Compound, System, Functional, Remark, Result
α-cristobalite SiO2(101) with 2.4 OSiMe3 and 2.4 OH per nm², "O atom (in a molecule with no bond to the surface; bonded to H and C; accepting an H bond from O, donating an H bond to O) of intact adsorbed iPrOH, coverage 0.61 per nm²", PBEsol ΔSCF on r2SCAN+rVV10 geometries, "its lab check passed, but had no case like this; one of several forms of this termination", O 1s XPS peak position on a binding-energy scale zeroed at the adsorbate-free surface's vacuum level and calibrated with one measured line 537.49 eV; XPS chemical shift of O 1s from the substrate component 0.26 eV
"bare, unpassivated (0001) surface of the α polymorph of Al2O3", "surface O atom (bonded to 5 Al; 2.1 Å below the adsorbate-free surface's top heavy atom) beside the adsorbed product of the step Hf(NEtMe)4 → Hf(NEtMe)3* + NEtMe*, surface concentration Γ = 0.73 nm⁻²", r2SCAN ΔSCF on r2SCAN+rVV10 geometries, "its lab check passed, but had no case like this; the product may have lower forms", O 1s XPS peak position on a binding-energy scale zeroed at the adsorbate-free surface's vacuum level and calibrated with one measured line 535.82 eV; XPS chemical shift of O 1s from the substrate component 0.49 eV; initial-state term of ΔEB(O 1s) relative to the substrate line 0.61 eV; screening component of the substrate-referenced oxygen 1s binding-energy shift -0.12 eV